Simulation summary

ZrNb2CN2 [I4/mmm] by PBEsol => bulk modulus 294 GPa
TaTiRu3 [Cmcm] by PET-MAD-S 1.6 (machine-learned potential) => bulk modulus 195 GPa
BaAl2Te2Se2 [Pnc2] by PBEsol => bulk modulus 27 GPa
TiMo5RuAg [Pmm2] by PET-MAD-S 1.6 (machine-learned potential) => bulk modulus 187 GPa
BeZn3Hg2S5Se [Cm] by PET-MAD-S 1.6 (machine-learned potential) => bulk modulus 66 GPa
HfSn2GeO8 [Cmm2] by SevenNet-l3i5 (machine-learned potential) => bulk modulus 191 GPa
Hf2TiTaN [P4/mmm] by r2SCAN => bulk modulus 179 GPa
V2Ru3Zn [P4/mmm] by PET-OMAD-S (machine-learned potential) => bulk modulus 230 GPa